SrMnF$_{6}$ (R$\bar{3}$m, no. 166) by DFT-r2SCAN -> atomic volume 12.4 Å^3/atom
Ho$_{3}$Hf$_{2}$B$_{10}$ (P6/mmm, no. 191) by DFT-PBE -> atomic volume 11.1 Å^3/atom
U4Co7Si6 (Im-3m), no spin by DFT-r2SCAN -> atomic volume 14.5 Å^3/atom
Zr$_{3}$N$_{3}$IF$_{3}$ (P$\bar{1}$, no. 2) by r2SCAN+rVV10 -> atomic volume 17.8 Å^3/atom